crystal & case & method & longest Fe–neighbour distance in the first coordination sphere [Å] & relative volume change [%] \\
\hline
marcasite-type iron diselenide & at a pressure of 8 GPa & r2SCAN meta-GGA & 2.335 & -5.415 \\